Computed values

Crystal, Symmetry, Method, Remark, Result
211 MAX phase Ti₂AlC, -, SCAN, -, DOS within ~0.2 eV of EF 0.320 states/eV per atom
CsRbKP, F4̄3m, PBEsol, -, lowest ω_opt(Γ) (< 0 if imaginary) 61.95 cm-1; double refraction (ne − no) 0.000
CsSrSb₂As₂, Pm, MACE-MPA-0 (machine-learned potential), -, bulk elastic modulus 26 GPa
LaY₃Se₈, Cm, WC, doubtful: it includes the strain energy of another functional's geometry, mixing enthalpy with respect to C2/m LaSe₂ and C2/m YSe₂ 12.76 meV atom⁻¹